Calculated properties

According to HSE06 ΔSCF on r2SCAN+rVV10 geometries, a surface Ga atom (bonded to 4 O, and to O of the adsorbate; 1.9 Å below the adsorbate-free surface's top heavy atom) beside the adsorbed product of the step OH* + EtOH → OEt* + H2O on hydroxyl-terminated beta-Ga2O3 (010) surface carrying 5.8 OH/nm² at terminal sites and 5.8 OH/nm² at bridging sites (areal coverage of 0.73 per square nanometer) (remark: its lab check passed, but had no case like this; the product may have lower forms) has a core-level Ga 2p3/2 binding-energy shift (relative to the substrate's own line) of 0.08 eV.
According to HSE06 ΔSCF on r2SCAN+rVV10 geometries, a surface Ga atom (bonded to 4 O, and to O of the adsorbate; 1.1 Å below the adsorbate-free surface's top heavy atom) beside the adsorbed product of the step O-MoF5* + H2O → O-MoF4(OH)* + HF (earlier: MoF6 binds at O-H and loses F as HF) on amorphous InGaZnO4 with 6.9 OH per nm² (coverage 0.86 per nm²) (remark: its lab check passed, but had no case like this; one small patch, and a learned potential made the glass; the surface is metastable, as it has a lower form; the product may have lower forms) has a core-level Ga 2p3/2 binding-energy shift (relative to the substrate's own line) of 0.56 eV.
According to r2SCAN ΔSCF on r2SCAN+rVV10 geometries, a surface Ga atom (bonded to 4 N, and to Al of the adsorbate; 1.1 Å below the adsorbate-free surface's top heavy atom) beside reacted AlMe2Cl (split into CH3AlCl (on Ga and N) and CH3 (on Ga)) on clean GaN(10-10) slab (areal coverage of 1.01 per square nanometer) (remark: its lab check passed, but had no case like this; other products may be lower) has a core-level Ga 2p3/2 binding-energy shift (relative to the substrate's own line) of 0.24 eV, an initial-state part of the Ga 2p3/2 shift (relative to the substrate's own line) of 0.26 eV and a final-state (screening) part of the Ga 2p3/2 shift (relative to the substrate's own line) of -0.02 eV.
At the PBEsol ΔSCF on r2SCAN+rVV10 geometries level, a surface Ga atom (bonded to 3 As, and to N of the adsorbate; 0.2 Å below the adsorbate-free surface's top heavy atom) beside intact adsorbed ZrCp(NMe2)3 on clean GaAs(110) slab (areal coverage of 0.74 per square nanometer) (remark: its lab check passed, but had no case like this) shows a core-level Ga 2p3/2 binding-energy shift (relative to the substrate's own line) of -0.20 eV.